DFT (PBEsol) run on zinc telluride (P3m1) (remark: doubtful) finished: average high-frequency dielectric constant = 9.006, directionally averaged long-wavelength refractive index = 3.001; vs measured: ZnTe (F-43m): refractive index = 2.76 (at 1240 nm, 298 K); ZnTe (cubic, F-43m): electronic permittivity = 7.3 (300 K)
DFT-LDA run on ordered Mg0.5Cd0.5O (R3m) (remark: doubtful) finished: average high-frequency dielectric constant = 4.693, directionally averaged long-wavelength refractive index = 2.166